Task: estimate the PET-MAD-S 1.6 (machine-learned potential) result for trigonal VMoWSi3C6 (space group P3m1) (superlattice with 2/2 periodicity).
Answer: ΔEf 0.08 eV/atom

Task: estimate the SevenNet-l3i5 (machine-learned potential) result for rhombohedral AgAuC2O6 (space group R32) (superlattice with 2/2 periodicity).
Answer: ΔEf -0.74 eV/atom

Q: What does DFT (PBEsol) give for BaSrOTe (space group Pma2) (2 + 2 superlattice)?
A: The ΔEf is -2.26 eV/atom.

Q: What does r2SCAN meta-GGA give for cubic V6PdPt (space group Pm-3) (superlattice with 1/1 periodicity)?
A: The ΔEf is -0.31 eV/atom.

Q: What does DFT-LDA give for tetragonal In2AlPBi2 (space group I-4m2)?
A: The ΔEf is 0.03 eV/atom.

Task: estimate the HSE06 hybrid DFT result for orthorhombic HfZrAl (space group Amm2) (superlattice with 1/1 periodicity).
Answer: ΔEf -0.28 eV/atom

Q: What does MS0 give for orthorhombic NbMoW6 (space group Pmmn) (superlattice with 2/2 periodicity) (remark: doubtful: it includes the strain energy of another functional's geometry)?
A: The ΔEf is -0.04 eV/atom.

Q: What does SevenNet-l3i5 (machine-learned potential) give for hexagonal Co5Pd (space group P-6m2)?
A: The ΔEf is 0.01 eV/atom.

Task: estimate the rSCAN result for tetragonal CrFeSiGe (space group P4/nmm) (superlattice with 1/1 periodicity) (remark: doubtful: it includes the strain energy of another functional's geometry).
Answer: ΔEf 0.18 eV/atom

Q: What does BEEF-vdW give for tetragonal Ni2Al3 (space group I4/mmm)?
A: The ΔEf is -0.52 eV/atom.
In experiments on Ni2Al3 (hexagonal, P-3m1), the formation enthalpy is -282.4 kJ/mol (298 K).

Q: What does r2SCAN meta-GGA give for Ir2Sn2SeS (space group Pc) (2 + 2 superlattice)?
A: The ΔEf is -0.48 eV/atom.

Task: estimate the vdW-DF2 result for LiLa2AuO2S2 (space group P-4m2).
Answer: ΔEf -2.47 eV/atom